Cu_Ga near the a-Al2O3/a-InGa3Zn2O8 interface (z = 0.4 Å into a-InGa3Zn2O8 (z = 0 at interface 1), bonding neighbors: 4 O) was studied in HSE06 hybrid DFT (remark: one site in one model; includes a wider rearrangement of the stack; involves a charge at which the stack's own anions bond to each other; not converged with the cell's size; an unsure charge correction; a broken-symmetry spin state; its depth differs with its charge), where its effective correlation energy U (charge +3) equals -1.85 eV.